First-principles data

When GeMgSc (space group No. 194) is calculated with DFT-r2SCAN, the formation enthalpy is -0.52 eV per atom.

We ran DFT-PBE on α-quartz O2Si (space group No. 152) (ε_biax = +1.5% in the (0001) plane) and found that its calculated energy gap is 5.77 eV. Experiment gives unstrained O2Si (quartz, P3121) a band gap of 9.0 eV (approximate).

When B2NP (space group No. 115) is calculated with DFT-PBEsol, the C33 is 504.8 GPa, the C44 is 249.0 GPa, the VRH Poisson's ratio is 0.146, the empirical Vickers hardness estimate is 32.42 GPa, the longitudinal sound velocity vl (polycrystalline) is 12.70 km s⁻¹ and the isotropic aggregate VS is 8.176 km s⁻¹.

When blue gold (AuIn2) (-0.5% uniaxial strain parallel to [001]) is calculated with DFT-r2SCAN, the density of electronic states g(E) within roughly 0.2 eV on either side of the Fermi level is 0.329 states/eV per atom, the average vF is 12.14 10⁵ m/s, the elastic strain energy is -0.003 meV per atom and the tension-positive uniaxial stress is -0.113 GPa.